Computed values

Q: What does hybrid DFT (HSE06) give for a nearest-neighbor Ca_{Ga}–Zn_{Ga} pair in wurtzite GaN (charge -1, spin 1/2, about Cs symmetry, nucleus: Ga with 4 N at 1.94 to 1.95 Å, 3.35 Å from the atom with the most spin) (remark: the isotropic part lacks core polarization)?
A: The ⁶⁹Ga isotropic hyperfine coupling is -8.04 MHz and the dipolar hyperfine coupling T(⁶⁹Ga) (A∥ = A_iso + 2T) is 0.49 MHz.